First-principles data

| formula | space group | system | theory | remark | result |
|---|---|---|---|---|---|
| amorphous ZrSi | - | melt-quenched | r2SCAN on PBEsol geometries | a learned potential made the glass | approximate Zr contribution to the projected density of states at the Fermi level 87 %; approximate Si contribution to the projected density of states at the Fermi level 13 % |
| a 2-atom Ir cluster on Ir(111) | - | lowest flat-lying form | r2SCAN+rVV10 | - | r_min(Ir-Ir) within the cluster 2.43 Å; distance to the nearest surface Ir atom 2.44 Å; net atomic charge summed over the cluster, Bader method -0.09 e; sum of the Hirshfeld spin moments of the cluster atoms 0.6 μ_B; adhesion energy relative to the free cluster frozen in its supported geometry (positive = bound) 7.88 eV |
| AlN(0001) with 3/4 ML NH2 and 1/4 ML NH3 on the top-layer Al atoms | - | reaction N-H* + HfCp2Me2 → N-Hf(C5H5)2Me* + CH4 (HfCp2Me2 = bis(cyclopentadienyl)dimethylhafnium), 1.00 nm² supercell | rev-vdW-DF2//r2SCAN+rVV10 | not checked against measurements; the polar slab has an unscreened field | ΔEr for forming the adsorbed products from the non-interacting reactants -0.18 eV; ΔE, separated reactants → separated products 0.03 eV; ΔE_rxn (separated reactants → separated products, surface annealed) -0.26 eV; energy cost of desorbing the volatile by-product 0.22 eV |
| unsupported 5-cation-layer HfO2 (110) slab cleaved from the cubic Fm-3m phase | - | clean surface, symmetry-constrained | r2SCAN+rVV10 | not checked against measurements; keeps its phase only while its symmetry is held; the k-mesh can miss a band edge | average bulk-based EA of the two surfaces 1.32 eV |
| zinc-blende GaAs | F-43m | Si on As's site next to Si on Ga's site, charge 0, C3v symmetry, local vibrational mode: the 3rd highest of 4, 2-fold degenerate | PBEsol at r2SCAN's lattice | - | harmonic vibrational frequency (64-site supercell, single k-point) 352 cm⁻¹ |
| a-InGaZnO4 model prepared by cooling at 3 K/ps | - | O atom (bonded to 1 In and 3 Zn; 3.44 Å from the defect) at interstitial H (charge -1; as a hydroxyl; nearest metals Ga at 2.4 Å, In at 2.4 Å, Zn at 2.4 Å, In at 2.7 Å and Ga at 3.4 Å) | LAK on r2SCAN geometries | such values missed their lab check; a learned potential made the glass; metals trap two of the electrons, and in HSE06 such forms are almost never as stable as charge +1; includes a lasting rearrangement of the glass | C_Q (e²qQ/h) of ¹⁷O 2.14 MHz |
| amorphous SiO2 | - | one N2 molecule, at one cell's bottleneck, in a ring of 8 Si and 8 O atoms, centred 2.04 Å from the nearest atom of the undisturbed glass, closest contact N to O 2.59 Å | transition-state theory on r2SCAN+rVV10 | not checked against measurements; a learned potential made the glass; uncertain by an order of magnitude or more | log10(P in mol/m/s/Pa) for the given cell, dilute-gas regime, 25 °C -31.7; log10(P in mol/m/s/Pa) for the given cell, dilute-gas regime, 200 °C -25.6; log10(P in mol/m/s/Pa) for the given cell, dilute-gas regime, 400 °C -22.4; log10(P in mol/m/s/Pa) for the given cell, dilute-gas regime, 900 °C -19.1 |
| β-Si3N4(0001) with 6.0 NH2 and 6.0 NH per nm² | - | surface N atom (bonded to 2 H and Si, and to Ga of the adsorbate; donating an H bond to N; level with the adsorbate-free surface's top heavy atom) beside intact adsorbed GaEt3, coverage 0.67 per nm² | PBEsol ΔSCF on r2SCAN+rVV10 geometries | its lab check passed, but had no case like this | N 1s BE (vs. E_vac of the adsorbate-free surface, one-point calibration to experiment) 402.46 eV; N 1s relative binding energy (substrate line set to zero) 1.90 eV |
| second transition state in the aqueous oxidation of the Si-Si bond of Si(OH)-Si under the dimer of a nine-atom cage cut from Si(100) and capped with H (a cluster model of silicon) by H2O2 | - | 3 further explicit waters, etchant at 1 mol/L, multistep oxidation; at this point: Si-O forms, Si-Si breaks, O-O breaks and 3 H transfers | B3LYP-D4/C-PCM | - | Si–Si distance to the leaving group 2.492 Å; magnitude of the imaginary wavenumber 119 cm⁻¹ |
| [Sn(C6H5N3)(OH)(H2O)2]+ in water | - | distorted seesaw, singlet, ligand bound by 1 ring N, protonated at ring N; ligand, in any protonation state: benzotriazole | ωB97M-V/SMD//B3LYP-D4 with no outer waters | - | Wiberg bond order between tin and the coordinated ring nitrogen 0.32; Sn–OH Wiberg bond index 0.68; Sn–Ow Wiberg bond index (min) 0.21; largest Sn–water Wiberg bond order 0.26 |
| HexSH adsorbed on Si0.5Ge0.5(100)-(2×1), with one H on each dimer atom | - | coverage 0.82 per nm², intact | r2SCAN+rVV10 | one random arrangement of the alloy | shortest nonbonded H···H distance between adsorbate and surface 2.28 Å |
| rutile TiO2 | - | (101) film strained 25% of the way to the lattice of SnO2, space group P1, the ideal rutile cell's axes | PBEsol on r2SCAN+rVV10 geometries | this method missed its lab check; its symmetry isn't settled | optical dielectric constant along the a axis 7.20; b-axis optical permittivity 7.21; clamped-ion dielectric constant in the c direction 8.82 |
| amorphous Ga-Zn oxide (Ga:Zn = 5:1) | - | O atom (bonded to 3 Ga; 3.52 Å from the defect) at an O vacancy holding two H (charge 0; as two H on metals; the missing O was bonded to 2 Ga and 2 Zn; nearest metals Zn at 1.8 Å, Ga at 2.0 Å, Ga at 2.1 Å, Zn at 2.3 Å and Ga at 3.3 Å) | LAK on r2SCAN geometries | such values missed their lab check; a learned potential made the glass; the sign means little, as η is near 1 | C_Q (e²qQ/h) of ¹⁷O -3.89 MHz |
| the gas-phase dissociation WO(NMe2)⁻ → W(NMe2)⁻ + O | - | - | ωB97M-V//ωB97X-D3(BJ) | not checked against measurements; a ground state's spin is unsure | energy of dissociation at 0 K 7.97 eV |
| solid Nb(C5Me5)(C7H7) (C7H7 has SMILES C1=CC=C[CH-]C=C1) | - | molecular crystal, space group Pnma, 4 formula units per primitive cell, hypothetical packing copied from the Ta analogue, an ordered model of a disordered crystal | r2SCAN+rVV10//rev-vdW-DF2 | the same calculation in rev-vdW-DF2 missed its lab check on differences between like compounds | electronic sublimation energy (no vibrational corrections) 118.7 kJ/mol; sublimation enthalpy at 298 K from the static energy with a −2RT correction 113.7 kJ/mol |
| Si(100)-(2×1) with Cl-saturated dimers (1 Cl on each dimer Si) | - | one impact of a neutral 15 eV Ar atom, incident along the normal, aimed at a point 0.1 Å from the highest Si atom, on a line that passes 0.75 Å from Cl 1.9 Å above the top and 0.10 Å from Si at the top, slab at 0 K | RPBE on r2SCAN geometries | not checked against measurements; one trajectory, not a mean | energy of the relaxed post-impact slab and all outgoing species at rest, relative to the initial slab plus the isolated projectile 4.78 eV |